1. La12Ga6C (space group No. 148): DFT-r2SCAN ħω_p 1.36 eV, root-mean-square Fermi velocity 1.89 ×10⁵ m/s, ρ0 × λ 53.9 ×10⁻¹⁶ Ω m², plasma frequency along the direction where it is lowest 1.33 eV, highest plasma frequency ωp in any direction 1.42 eV, figure of merit ρλ along the optimal transport axis 51.6 ×10⁻¹⁶ Ω m²
2. Tl3IBrF (space group No. 11): r2SCAN+rVV10 atomic volume 31.0 Å^3/atom
3. Ti3O4 (space group No. 42): r2SCAN+U theoretical bandgap energy 0.27 eV
4. ScSbO3 (space group No. 160): r2SCAN shifted to the HSE06 gap ordinary refractive index at 589 nm 2.16, nc(589 nm) 2.06